Relaxed structures from a DFT study of the reaction N-H* + N-Zr(NMe2)3* → (N)2Zr(NMe2)2* + HNMe2 (later ligand exchange; following N-H* + Zr(NMe2)4 → N-Zr(NMe2)3* + HNMe2; the grafted Zr is bonded to one NH and one NH2 of the surface) on β-Si3N4(0001) with 6.0 NH2 and 6.0 NH per nm²

They can include metastable forms, forms that only their symmetry keeps from distorting, and reference structures, such as a clean host or a free molecule. Many lattices were held, and may come from another functional. Learned potentials proposed many of the starting structures, and made any amorphous part.

A slab (6 C, 62 H, 72 N, 45 Si and 1 Zr atoms), relaxed in r2SCAN+rVV10 with the first 60 atoms held:
186
Lattice="13.1581 0 0 -6.5791 11.3953 0 0 0 25" pbc="T T F"
H 10.907 0.976 6
H 6.859 1.361 6
H 1.971 1.461 6
H 4.328 4.775 6
H 0.28 5.159 6
H 8.55 5.26 6
H -2.251 8.573 6
H 6.859 8.958 6
H 1.971 9.058 6
H 4.546 1.866 6.36
H -0.657 2.727 6.36
H 9.269 3.005 6.359
H -2.033 5.664 6.36
H 5.922 6.525 6.36
H 2.689 6.803 6.359
H 4.546 9.463 6.36
H -0.657 10.323 6.36
H -3.89 10.602 6.359
N 8.772 0 7.197
Si 10.487 0.212 7.197
Si 7.731 1.379 7.197
Si 1.52 2.207 7.197
N -0.203 2.392 7.197
N 4.609 2.426 7.197
N 8.752 2.779 7.197
N 2.193 3.798 7.197
Si 3.908 4.011 7.197
Si 1.152 5.177 7.197
Si 8.099 6.006 7.197
N -1.97 6.225 7.197
N 6.376 6.191 7.197
N 2.173 6.577 7.197
N -4.386 7.597 7.197
Si -2.672 7.809 7.197
Si 7.731 8.975 7.197
Si 1.52 9.804 7.197
N -0.203 9.989 7.197
N 4.609 10.023 7.197
N -4.406 10.375 7.197
N 4.386 0 8.649
N 10.985 1.02 8.649
N 1.97 1.372 8.649
N 6.783 1.406 8.649
Si 5.059 1.591 8.649
Si -1.152 2.42 8.649
Si 9.251 3.586 8.649
N -2.193 3.799 8.649
N 4.406 4.818 8.649
N 0.203 5.205 8.649
N 8.549 5.171 8.649
Si -1.52 5.389 8.649
Si 5.427 6.218 8.649
Si 2.672 7.384 8.649
N 4.386 7.597 8.649
N -2.173 8.617 8.649
N 1.97 8.969 8.649
N 6.782 9.003 8.649
Si 5.059 9.188 8.649
Si -1.152 10.017 8.649
Si -3.908 11.183 8.649
N 8.77 0.001 10.127
Si 10.491 0.206 10.104
Si 7.74 1.392 10.096
Si 1.505 2.207 10.104
N -0.22 2.388 10.098
N 4.619 2.41 10.098
N 8.756 2.796 10.093
N 2.193 3.797 10.127
Si 3.913 3.997 10.102
Si 1.159 5.185 10.102
Si 8.085 6.008 10.1
N -1.959 6.213 10.095
N 6.36 6.188 10.095
N 2.183 6.586 10.091
N -4.386 7.596 10.123
Si -2.667 7.795 10.1
Si 7.741 8.986 10.101
Si 1.508 9.808 10.088
N -0.219 9.985 10.101
N 4.616 10.012 10.097
N -4.397 10.391 10.097
N 10.958 1.023 11.549
N 6.796 1.402 11.548
Si 9.254 3.611 11.549
N 1.975 8.974 11.527
N 1.96 1.381 11.557
Si 5.077 1.587 11.563
Si -1.166 2.404 11.561
N -2.188 3.804 11.647
N 4.405 4.801 11.555
N 0.218 5.216 11.556
N 8.535 5.181 11.553
Si -1.498 5.389 11.557
Si 5.416 6.201 11.555
Si 2.673 7.39 11.551
N -2.184 8.601 11.556
N 6.799 9.001 11.555
Si 5.08 9.184 11.552
Si -1.168 9.993 11.56
Si -3.912 11.202 11.559
N 4.39 7.595 11.652
N -2.187 11.39 11.667
N -0.166 2.379 12.946
N 4.586 2.462 12.944
N 8.749 2.744 12.925
N 6.422 6.206 12.938
N -2.008 6.259 12.939
N 2.164 6.531 12.937
N -0.148 9.938 12.946
N 4.593 10.085 12.915
N -4.419 10.332 12.939
Si 7.736 1.384 12.998
Si 1.533 2.203 13.028
Si 3.896 4.024 13.022
Si 1.14 5.16 13.025
Si 8.118 6.002 13.022
Si -2.689 7.822 13.021
Si 7.724 8.963 13.019
Si 1.549 9.796 12.971
Si 10.506 0.262 13.051
N 2.19 3.796 13.177
N 8.764 7.596 13.178
N 2.18 11.384 13.169
H 9.492 2.666 13.623
H -2.416 5.623 13.626
H 2.909 6.484 13.633
H 6.05 6.843 13.639
H -3.681 10.321 13.643
H 4.218 1.838 13.662
H -0.539 2.983 13.677
H -0.58 10.398 13.74
H 4.735 9.582 13.783
N 2.113 1.385 14.436
N 4.326 4.934 14.429
N 0.147 5.09 14.432
N 8.688 5.184 14.425
N -2.265 8.716 14.442
N 6.978 1.459 14.537
H 3 8.72 14.467
N 6.743 8.93 14.453
N 2.05 9.079 14.483
H 1.757 0.456 14.613
N 10.652 0.974 14.563
H 8.416 4.226 14.594
H 5.31 5.105 14.59
H -0.526 5.827 14.588
H 6.446 2.298 14.736
H 1.467 8.291 14.747
H -1.293 8.774 14.712
H 6.345 9.802 14.78
H 6.504 0.655 14.936
H 11.544 1.296 14.916
H 7.188 8.462 15.233
H 2.082 1.946 15.279
H 3.867 4.631 15.278
H 0.618 4.825 15.286
H 8.718 5.719 15.282
H -2.829 8.483 15.251
Zr 2.503 11.323 15.791
H 9.946 3.018 15.903
H 0.697 8.667 16.593
H 4.566 8.017 16.671
H 2.798 8.177 16.719
N 3.839 10.011 16.734
N 0.569 10.779 16.651
H 5.238 0.292 16.937
H -0.937 9.296 16.892
C 9.726 2.833 16.956
H 5.941 10.028 17.029
H 11.727 0.224 17.103
H 6.643 1.376 17.121
C 3.729 8.614 17.084
C 0.139 9.467 17.085
N 9.335 1.462 17.167
C 6.285 0.359 17.295
H 8.937 3.54 17.277
C 5.029 10.563 17.353
H 10.629 3.094 17.539
H 3.749 8.467 18.178
H 0.274 9.328 18.173
H 6.244 0.207 18.387
H 4.996 10.479 18.453
C 9.142 1.2 18.577
H 8.84 0.161 18.74
H 8.366 1.849 19.016
H 10.069 1.379 19.149

A slab (6 C, 62 H, 72 N, 45 Si and 1 Zr atoms), relaxed in r2SCAN+rVV10 with the first 60 atoms held:
186
Lattice="13.1581 0 0 -6.5791 11.3953 0 0 0 25" pbc="T T F"
H 10.907 0.976 6
H 6.859 1.361 6
H 1.971 1.461 6
H 4.328 4.775 6
H 0.28 5.159 6
H 8.55 5.26 6
H -2.251 8.573 6
H 6.859 8.958 6
H 1.971 9.058 6
H 4.546 1.866 6.36
H -0.657 2.727 6.36
H 9.269 3.005 6.359
H -2.033 5.664 6.36
H 5.922 6.525 6.36
H 2.689 6.803 6.359
H 4.546 9.463 6.36
H -0.657 10.323 6.36
H -3.89 10.602 6.359
N 8.772 0 7.197
Si 10.487 0.212 7.197
Si 7.731 1.379 7.197
Si 1.52 2.207 7.197
N -0.203 2.392 7.197
N 4.609 2.426 7.197
N 8.752 2.779 7.197
N 2.193 3.798 7.197
Si 3.908 4.011 7.197
Si 1.152 5.177 7.197
Si 8.099 6.006 7.197
N -1.97 6.225 7.197
N 6.376 6.191 7.197
N 2.173 6.577 7.197
N -4.386 7.597 7.197
Si -2.672 7.809 7.197
Si 7.731 8.975 7.197
Si 1.52 9.804 7.197
N -0.203 9.989 7.197
N 4.609 10.023 7.197
N -4.406 10.375 7.197
N 4.386 0 8.649
N 10.985 1.02 8.649
N 1.97 1.372 8.649
N 6.783 1.406 8.649
Si 5.059 1.591 8.649
Si -1.152 2.42 8.649
Si 9.251 3.586 8.649
N -2.193 3.799 8.649
N 4.406 4.818 8.649
N 0.203 5.205 8.649
N 8.549 5.171 8.649
Si -1.52 5.389 8.649
Si 5.427 6.218 8.649
Si 2.672 7.384 8.649
N 4.386 7.597 8.649
N -2.173 8.617 8.649
N 1.97 8.969 8.649
N 6.782 9.003 8.649
Si 5.059 9.188 8.649
Si -1.152 10.017 8.649
Si -3.908 11.183 8.649
N 8.768 0.001 10.133
Si 10.488 0.205 10.1
Si 7.738 1.395 10.099
Si 1.505 2.207 10.104
N -0.22 2.39 10.096
N 4.615 2.41 10.093
N 8.759 2.794 10.093
N 2.19 3.798 10.129
Si 3.91 3.996 10.1
Si 1.157 5.188 10.104
Si 8.087 6.007 10.102
N -1.961 6.212 10.094
N 6.361 6.187 10.094
N 2.177 6.593 10.095
N -4.382 7.596 10.128
Si -2.662 7.797 10.103
Si 7.743 8.985 10.099
Si 1.506 9.807 10.096
N -0.219 9.983 10.101
N 4.612 10.011 10.093
N -4.396 10.389 10.096
N 10.963 1.023 11.544
N 6.795 1.419 11.545
N 1.969 8.981 11.548
N 6.797 8.998 11.548
Si 5.077 9.174 11.541
N 1.953 1.377 11.558
Si 5.074 1.586 11.556
Si -1.167 2.409 11.557
Si 9.248 3.603 11.555
N -2.193 3.802 11.648
N 4.399 4.803 11.552
N 0.213 5.221 11.557
N 8.53 5.175 11.554
Si -1.505 5.387 11.557
Si 5.414 6.198 11.552
Si 2.668 7.396 11.557
N 4.387 7.589 11.645
N -2.166 8.595 11.562
Si -1.156 9.995 11.57
Si -3.909 11.2 11.558
N -2.185 11.388 11.66
N -0.172 2.392 12.944
N 4.542 2.459 12.922
N 8.745 2.735 12.936
N 6.418 6.204 12.936
N -2.018 6.251 12.94
N 2.162 6.533 12.943
N 4.57 10.066 12.897
N -4.414 10.324 12.935
Si 10.508 0.253 13.03
Si 7.704 1.385 13.02
Si 1.526 2.206 13.025
Si 3.88 4.027 13.013
Si 1.131 5.167 13.027
Si 8.113 5.997 13.021
Si -2.689 7.819 13.023
Si 7.727 8.957 13.008
Si 1.557 9.822 12.998
N -0.142 9.988 12.967
N 8.771 0.019 13.212
N 2.176 3.802 13.18
N 8.763 7.588 13.175
H 4.147 1.826 13.618
H 9.481 2.694 13.641
H -2.429 5.613 13.624
H 2.91 6.474 13.635
H 6.045 6.843 13.637
H -3.662 10.278 13.626
H -0.472 10.707 13.617
H -0.532 3.024 13.659
H 4.761 9.578 13.764
N 6.684 1.314 14.38
N 2.1 1.383 14.431
N 4.326 4.926 14.425
N 0.134 5.096 14.433
N 8.672 5.174 14.432
N -2.272 8.73 14.425
H 3.01 8.67 14.433
N 6.739 8.918 14.435
H 6.019 2.052 14.55
N 2.084 9.087 14.51
H 1.788 0.432 14.573
N 10.799 0.907 14.557
H 8.355 4.229 14.599
H 5.315 5.08 14.573
H -0.536 5.838 14.585
H -1.305 8.978 14.577
H 11.729 1.225 14.803
H 1.482 8.315 14.786
H 6.353 9.79 14.776
H 7.004 0.832 15.224
H 7.189 8.443 15.208
H 2.033 1.92 15.286
H 3.883 4.595 15.274
H 0.613 4.843 15.287
H 8.681 5.72 15.283
H -2.726 8.455 15.285
Zr 2.946 11.205 15.933
H 10.649 2.862 16.074
H 0.38 9.27 16.341
H -0.943 10.457 16.335
H 4.242 7.559 16.691
N 4.105 9.679 16.744
C 0.003 10.17 16.832
N 0.978 11.243 16.802
H 2.598 8.21 16.869
H 5.804 10.904 16.963
H 6.042 1.305 17.139
C 10.612 2.594 17.131
C 3.643 8.368 17.149
H 6.132 9.156 17.059
N 10.14 1.24 17.307
C 5.409 9.947 17.317
C 7.013 0.97 17.55
H 7.698 1.82 17.529
H -1.535 2.732 17.558
H 9.959 3.321 17.647
H -0.259 9.896 17.868
H 3.709 8.239 18.242
H 5.372 9.989 18.419
H 6.828 0.698 18.602
C 10.061 0.917 18.718
H 3.105 11.295 18.865
H 11.049 0.989 19.203
H 9.389 1.604 19.259

A slab (6 C, 62 H, 72 N, 45 Si and 1 Zr atoms), relaxed in r2SCAN+rVV10 with the first 60 atoms held:
186
Lattice="13.1581 0 0 -6.5791 11.3953 0 0 0 25" pbc="T T F"
H 10.907 0.976 6
H 6.859 1.361 6
H 1.971 1.461 6
H 4.328 4.775 6
H 0.28 5.159 6
H 8.55 5.26 6
H -2.251 8.573 6
H 6.859 8.958 6
H 1.971 9.058 6
H 4.546 1.866 6.36
H -0.657 2.727 6.36
H 9.269 3.005 6.359
H -2.033 5.664 6.36
H 5.922 6.525 6.36
H 2.689 6.803 6.359
H 4.546 9.463 6.36
H -0.657 10.323 6.36
H -3.89 10.602 6.359
N 8.772 0 7.197
Si 10.487 0.212 7.197
Si 7.731 1.379 7.197
Si 1.52 2.207 7.197
N -0.203 2.392 7.197
N 4.609 2.426 7.197
N 8.752 2.779 7.197
N 2.193 3.798 7.197
Si 3.908 4.011 7.197
Si 1.152 5.177 7.197
Si 8.099 6.006 7.197
N -1.97 6.225 7.197
N 6.376 6.191 7.197
N 2.173 6.577 7.197
N -4.386 7.597 7.197
Si -2.672 7.809 7.197
Si 7.731 8.975 7.197
Si 1.52 9.804 7.197
N -0.203 9.989 7.197
N 4.609 10.023 7.197
N -4.406 10.375 7.197
N 4.386 0 8.649
N 10.985 1.02 8.649
N 1.97 1.372 8.649
N 6.783 1.406 8.649
Si 5.059 1.591 8.649
Si -1.152 2.42 8.649
Si 9.251 3.586 8.649
N -2.193 3.799 8.649
N 4.406 4.818 8.649
N 0.203 5.205 8.649
N 8.549 5.171 8.649
Si -1.52 5.389 8.649
Si 5.427 6.218 8.649
Si 2.672 7.384 8.649
N 4.386 7.597 8.649
N -2.173 8.617 8.649
N 1.97 8.969 8.649
N 6.782 9.003 8.649
Si 5.059 9.188 8.649
Si -1.152 10.017 8.649
Si -3.908 11.183 8.649
Si 10.495 0.194 10.093
Si 7.74 1.389 10.096
Si 1.505 2.208 10.102
N -0.219 2.397 10.095
N 4.61 2.409 10.089
N 8.758 2.795 10.094
N 2.192 3.798 10.129
Si 3.912 3.997 10.097
Si 1.16 5.189 10.102
Si 8.087 6.012 10.097
N -1.961 6.213 10.095
N 6.363 6.187 10.094
N 2.181 6.59 10.095
N -4.384 7.601 10.128
Si -2.663 7.8 10.103
Si 7.731 8.986 10.098
Si 1.511 9.804 10.099
N -0.216 9.983 10.098
N 4.618 10.005 10.114
N -4.401 10.388 10.094
N 2.192 11.394 10.119
N 10.964 1.029 11.532
N 6.791 1.427 11.543
Si 5.071 1.578 11.544
Si 9.249 3.611 11.545
N 4.41 4.796 11.549
Si 5.412 6.207 11.549
N 6.788 8.995 11.548
N 1.947 1.373 11.557
Si -1.169 2.411 11.553
N 0.22 5.226 11.558
N 8.535 5.183 11.551
Si -1.498 5.392 11.557
Si 2.681 7.395 11.556
N 4.39 7.592 11.643
N -2.16 8.595 11.561
N 1.973 8.973 11.552
Si 5.06 9.202 11.627
Si -1.149 9.996 11.567
Si -3.91 11.198 11.553
N -2.187 11.383 11.649
N -2.191 3.808 11.651
N -0.177 2.403 12.949
N 4.536 2.433 12.918
N 8.733 2.752 12.929
N 6.421 6.213 12.936
N -2.005 6.253 12.944
N -4.414 10.325 12.933
Si 10.491 0.176 12.961
Si 7.717 1.379 13.003
Si 1.523 2.202 13.022
Si 3.885 4.006 12.999
Si 1.146 5.168 13.023
Si 8.115 6.004 13.014
N 2.193 6.525 12.952
Si -2.674 7.822 13.023
Si 7.739 8.949 12.972
Si 1.576 9.826 13
N -0.132 9.999 12.954
N 4.615 10.045 13.025
N 8.774 0.029 13.124
N 2.18 3.795 13.168
N -4.379 7.586 13.161
H 4.102 1.8 13.592
H -0.498 3.099 13.626
H -2.396 5.614 13.635
H 2.984 6.422 13.596
H -3.668 10.29 13.629
H -0.465 10.699 13.621
H 9.401 2.866 13.683
H 5.984 6.751 13.68
N 6.691 1.327 14.385
N 2.095 1.389 14.435
H 5.971 2.036 14.434
N 4.335 4.883 14.405
N 0.144 5.091 14.429
N 8.653 5.18 14.441
H 2.073 8.028 14.402
N -2.26 8.731 14.427
N 2.193 9.04 14.442
N 10.987 0.79 14.513
H 11.931 1.165 14.543
N 6.808 8.996 14.458
H 1.724 0.469 14.634
H 5.313 5.054 14.582
H -0.495 5.861 14.58
H -1.287 8.955 14.585
H 8.213 4.295 14.654
H 6.993 9.912 14.904
H 10.369 1.375 15.06
H 7.227 8.321 15.089
H 7.107 1.15 15.287
H 2.069 1.962 15.27
H 3.85 4.623 15.253
H 0.647 4.868 15.279
H 8.696 5.763 15.267
H -2.732 8.47 15.282
H 1.722 9.373 15.28
Zr 4.612 9.717 15.287
H 8.597 0.117 15.63
H 6.56 6.936 15.947
N 4.605 7.766 16.158
H 3.031 6.358 16.393
N 6.204 10.681 16.493
H 5.368 5.843 16.618
C 5.68 6.899 16.597
C 2.242 11.354 16.688
H 11.611 1.008 16.847
H 0.206 1.306 16.836
C 3.398 7.306 16.83
H 2.598 8.043 16.768
N 3.311 10.411 16.819
H 7.495 9.028 16.868
C 12.576 0.58 17.116
H 9.061 0.95 17.134
H -4.91 10.613 17.122
C 7.298 10.048 17.208
H 1.309 11.023 17.188
H 6.015 7.136 17.623
H 3.576 7.113 17.901
H 12.602 0.511 18.216
C 3.601 10.167 18.213
H 4.455 9.492 18.319
H 7.085 9.974 18.289
H 2.742 9.711 18.736
H 3.84 11.098 18.756

A slab (6 C, 62 H, 72 N, 45 Si and 1 Zr atoms), relaxed in r2SCAN+rVV10 with the first 60 atoms held:
186
Lattice="13.1581 0 0 -6.5791 11.3953 0 0 0 25" pbc="T T F"
H 10.907 0.976 6
H 6.859 1.361 6
H 1.971 1.461 6
H 4.328 4.775 6
H 0.28 5.159 6
H 8.55 5.26 6
H -2.251 8.573 6
H 6.859 8.958 6
H 1.971 9.058 6
H 4.546 1.866 6.36
H -0.657 2.727 6.36
H 9.268 3.005 6.359
H -2.033 5.664 6.36
H 5.922 6.525 6.36
H 2.69 6.803 6.359
H 4.546 9.463 6.36
H -0.657 10.323 6.36
H -3.89 10.602 6.359
N 8.772 0 7.197
Si 10.487 0.212 7.197
Si 7.731 1.378 7.197
Si 1.52 2.207 7.197
N -0.203 2.392 7.197
N 4.609 2.426 7.197
N 8.752 2.779 7.197
N 2.193 3.798 7.197
Si 3.908 4.011 7.197
Si 1.152 5.177 7.197
Si 8.099 6.006 7.197
N -1.97 6.225 7.197
N 6.376 6.19 7.197
N 2.173 6.577 7.197
N -4.386 7.597 7.197
Si -2.672 7.809 7.197
Si 7.731 8.975 7.197
Si 1.52 9.804 7.197
N -0.203 9.989 7.197
N 4.609 10.023 7.197
N -4.406 10.375 7.197
N 4.386 0 8.649
N 10.985 1.02 8.649
N 1.97 1.372 8.649
N 6.782 1.406 8.649
Si 5.059 1.591 8.649
Si -1.152 2.42 8.649
Si 9.251 3.586 8.649
N -2.193 3.798 8.649
N 4.406 4.818 8.649
N 0.203 5.205 8.649
N 8.549 5.171 8.649
Si -1.52 5.39 8.649
Si 5.427 6.218 8.649
Si 2.672 7.384 8.649
N 4.386 7.597 8.649
N -2.173 8.617 8.649
N 1.97 8.969 8.649
N 6.782 9.003 8.649
Si 5.059 9.188 8.649
Si -1.152 10.017 8.649
Si -3.908 11.183 8.649
Si 10.491 0.197 10.098
Si 7.741 1.388 10.1
Si 1.507 2.212 10.093
N -0.218 2.388 10.09
N 4.613 2.413 10.098
N 8.757 2.794 10.095
N 2.192 3.8 10.132
Si 3.912 4.003 10.1
Si 1.157 5.193 10.106
Si 8.085 6.01 10.101
N -1.96 6.211 10.097
N 6.36 6.192 10.094
N 2.181 6.592 10.097
N -4.386 7.599 10.13
Si -2.665 7.796 10.103
Si 7.737 8.989 10.104
Si 1.507 9.803 10.102
N -0.218 9.986 10.094
N 4.619 10.009 10.095
N -4.399 10.392 10.098
N 2.193 11.393 10.125
N 10.98 1.004 11.549
N 1.968 1.382 11.545
Si 5.079 1.578 11.548
Si -1.174 2.405 11.541
N 4.402 4.811 11.548
N 6.798 1.405 11.554
Si 9.244 3.61 11.554
N -2.194 3.8 11.646
N 0.219 5.214 11.558
N 8.534 5.183 11.556
Si -1.498 5.387 11.562
Si 5.416 6.211 11.555
Si 2.664 7.399 11.563
N -2.17 8.599 11.558
N 1.952 8.975 11.557
N 6.798 9.025 11.56
Si 5.077 9.187 11.56
Si -1.161 9.999 11.554
Si -3.908 11.197 11.559
N -2.189 11.388 11.645
N 4.385 7.6 11.652
N -0.165 2.4 12.916
N 4.574 2.458 12.92
N 8.743 2.737 12.936
N 6.427 6.228 12.932
N -2.005 6.254 12.945
N 2.16 6.532 12.948
N -0.155 10.011 12.937
N 4.568 10.058 12.938
Si 10.479 0.233 13.019
Si 7.732 1.365 13.011
Si 1.526 2.235 12.975
Si 3.92 4.034 13.02
Si 1.126 5.172 13.048
Si 8.122 6.02 13.019
Si -2.674 7.824 13.025
Si 7.725 8.975 13.028
Si 1.54 9.803 13.022
N -4.414 10.352 12.956
N 8.77 -0.001 13.175
N 2.21 3.804 13.182
N -4.382 7.612 13.182
H 9.506 2.679 13.614
H -0.515 3.079 13.594
H -2.411 5.624 13.638
H 2.907 6.491 13.643
H 6.083 6.903 13.617
H 4.155 9.426 13.626
H -3.66 10.298 13.643
H -0.537 10.632 13.647
H 4.703 1.925 13.771
N 10.871 1.144 14.422
N 6.746 1.352 14.449
N 4.368 4.897 14.428
N 8.688 5.192 14.426
N -2.234 8.728 14.436
N 6.724 8.897 14.432
N 2.104 8.984 14.43
N 0.263 4.964 14.494
H 5.339 5.151 14.541
N 1.815 1.546 14.563
H 8.4 4.233 14.563
H 1.808 8.03 14.587
H -1.243 8.857 14.594
H 6.051 9.638 14.577
H 1.346 0.651 14.685
H 11.809 1.427 14.672
H 6.393 2.256 14.744
H -0.499 5.604 14.684
H 2.799 1.388 14.759
H 7.213 0.916 15.236
H 10.338 0.891 15.243
H 3.967 4.491 15.274
H 8.637 5.724 15.285
H -2.682 8.386 15.279
H 7.206 8.659 15.289
H 2.101 9.521 15.287
Zr 1.101 3.666 15.974
H 0.44 6.875 16.122
H 4.746 2.205 16.478
H 3.22 1.321 16.705
N -0.332 2.366 16.738
H 12.376 0.29 16.808
H -1.805 3.863 16.799
H 10.711 2.214 16.855
N 3.035 3.427 16.861
H 0.933 0.702 16.989
C 3.784 2.2 17.029
C -0.081 1.032 17.233
C -1.618 2.859 17.189
H 4.768 4.612 17.231
C 0.43 6.593 17.177
N 0.646 5.177 17.334
H 3.213 5.444 17.443
C 3.725 4.488 17.576
H -0.538 6.91 17.61
H 1.206 7.189 17.694
H 4.039 2.032 18.089
H -0.188 0.977 18.33
H -1.672 2.905 18.29
H 3.781 4.273 18.656
C 0.624 4.827 18.741
H 0.795 3.755 18.88
H -0.344 5.08 19.206
H 1.402 5.365 19.309

A slab (6 C, 62 H, 72 N, 45 Si and 1 Zr atoms), relaxed in r2SCAN+rVV10 with the first 60 atoms held:
186
Lattice="13.1581 0 0 -6.5791 11.3953 0 0 0 25" pbc="T T F"
H 10.907 0.976 6
H 6.859 1.361 6
H 1.971 1.461 6
H 4.328 4.775 6
H 0.28 5.159 6
H 8.55 5.26 6
H -2.251 8.573 6
H 6.859 8.958 6
H 1.971 9.058 6
H 4.546 1.866 6.36
H -0.657 2.727 6.36
H 9.268 3.005 6.359
H -2.033 5.664 6.36
H 5.922 6.525 6.36
H 2.69 6.803 6.359
H 4.546 9.463 6.36
H -0.657 10.323 6.36
H -3.89 10.602 6.359
N 8.772 0 7.197
Si 10.487 0.212 7.197
Si 7.731 1.378 7.197
Si 1.52 2.207 7.197
N -0.203 2.392 7.197
N 4.609 2.426 7.197
N 8.752 2.779 7.197
N 2.193 3.798 7.197
Si 3.908 4.011 7.197
Si 1.152 5.177 7.197
Si 8.099 6.006 7.197
N -1.97 6.225 7.197
N 6.376 6.19 7.197
N 2.173 6.577 7.197
N -4.386 7.597 7.197
Si -2.672 7.809 7.197
Si 7.731 8.975 7.197
Si 1.52 9.804 7.197
N -0.203 9.989 7.197
N 4.609 10.023 7.197
N -4.406 10.375 7.197
N 4.386 0 8.649
N 10.985 1.02 8.649
N 1.97 1.372 8.649
N 6.782 1.406 8.649
Si 5.059 1.591 8.649
Si -1.152 2.42 8.649
Si 9.251 3.586 8.649
N -2.193 3.798 8.649
N 4.406 4.818 8.649
N 0.203 5.205 8.649
N 8.549 5.171 8.649
Si -1.52 5.39 8.649
Si 5.427 6.218 8.649
Si 2.672 7.384 8.649
N 4.386 7.597 8.649
N -2.173 8.617 8.649
N 1.97 8.969 8.649
N 6.782 9.003 8.649
Si 5.059 9.188 8.649
Si -1.152 10.017 8.649
Si -3.908 11.183 8.649
Si 10.491 0.197 10.098
Si 7.74 1.388 10.1
Si 1.507 2.212 10.094
N -0.218 2.387 10.091
N 4.613 2.413 10.098
N 8.756 2.794 10.095
N 2.192 3.8 10.131
Si 3.912 4.003 10.1
Si 1.158 5.193 10.105
Si 8.085 6.01 10.101
N -1.962 6.211 10.097
N 6.36 6.193 10.094
N 2.181 6.592 10.097
N -4.386 7.6 10.13
Si -2.665 7.796 10.103
Si 7.737 8.989 10.104
Si 1.507 9.803 10.102
N -0.218 9.987 10.094
N 4.619 10.009 10.095
N -4.399 10.392 10.099
N 2.193 11.393 10.125
N 10.981 1.003 11.549
N 1.966 1.382 11.549
Si 5.078 1.579 11.549
Si -1.174 2.405 11.541
N 4.403 4.811 11.548
N 6.797 1.405 11.554
Si 9.244 3.609 11.554
N -2.195 3.799 11.646
N 0.219 5.214 11.556
N 8.534 5.183 11.557
Si -1.498 5.387 11.56
Si 5.416 6.212 11.555
Si 2.664 7.399 11.563
N -2.17 8.599 11.557
N 1.952 8.975 11.557
N 6.798 9.026 11.561
Si 5.077 9.187 11.56
Si -1.161 9.999 11.554
Si -3.909 11.198 11.561
N -2.19 11.389 11.647
N 4.385 7.601 11.652
N -0.166 2.401 12.917
N 4.575 2.46 12.921
N 8.744 2.736 12.936
N 6.426 6.229 12.933
N -2.007 6.252 12.944
N 2.158 6.534 12.947
N -0.156 10.01 12.937
N 4.567 10.057 12.939
Si 10.478 0.232 13.019
Si 7.732 1.364 13.011
Si 1.525 2.237 12.979
Si 3.92 4.036 13.019
Si 1.126 5.172 13.045
Si 8.121 6.02 13.02
Si -2.674 7.823 13.024
Si 7.725 8.975 13.028
Si 1.539 9.803 13.022
N -4.413 10.352 12.959
N 2.21 3.806 13.178
N -4.382 7.611 13.182
N 2.19 11.394 13.175
H 9.507 2.678 13.614
H -0.517 3.081 13.594
H -2.415 5.622 13.636
H 2.906 6.491 13.641
H 6.084 6.906 13.617
H 4.148 9.425 13.624
H -3.659 10.297 13.646
H -0.538 10.631 13.648
H 4.696 1.923 13.77
N 10.873 1.142 14.422
N 6.746 1.35 14.449
N 4.365 4.901 14.427
N 8.685 5.19 14.426
N -2.232 8.724 14.436
N 6.723 8.896 14.432
N 2.104 8.984 14.43
N 0.258 4.968 14.49
H 5.335 5.157 14.542
N 1.811 1.559 14.575
H 8.393 4.231 14.557
H 1.809 8.03 14.586
H -1.24 8.854 14.591
H 6.044 9.633 14.57
H 1.352 0.659 14.7
H 11.814 1.419 14.667
H 6.387 2.252 14.741
H -0.505 5.608 14.674
H 2.795 1.414 14.779
H 7.216 0.919 15.236
H 10.348 0.882 15.246
H 3.956 4.507 15.274
H 8.623 5.719 15.286
H -2.676 8.38 15.279
H 7.205 8.666 15.291
H 2.1 9.522 15.286
Zr 1.077 3.688 15.991
H 0.437 6.898 16.097
H 4.738 2.279 16.521
H 3.219 1.384 16.738
N -0.342 2.382 16.766
H -1.853 3.843 16.761
H 12.399 0.302 16.876
H 10.706 2.181 16.873
N 3.013 3.488 16.877
H 0.949 0.745 17.052
C 3.771 2.269 17.064
C -1.643 2.859 17.189
H 4.73 4.698 17.242
C 0.432 6.632 17.156
C -0.072 1.063 17.289
N 0.593 5.21 17.33
H 3.166 5.514 17.435
C 3.686 4.566 17.583
H -0.515 6.992 17.599
H 1.24 7.205 17.652
H 4.017 2.111 18.127
H 11.45 2.944 18.287
H -0.18 1.028 18.387
H 3.737 4.366 18.666
C 0.553 4.878 18.741
H 0.675 3.801 18.895
H -0.403 5.181 19.2
H 1.353 5.387 19.305
